Computed values

Al (No. 225), argon atoms randomly occupying aluminum lattice sites, defect-to-lattice-site ratio 5.8:100
functional: PBEsol
remark: the lattice partly rebuilt itself on relaxing; a cell changed shape, which a film might not allow
minimum Ar–Ar nearest-neighbor distance: 2.78 Å
minimum interatomic distance r_min for Ar-Al pairs: 2.75 Å
minimum Al–Al nearest-neighbor distance: 2.52 Å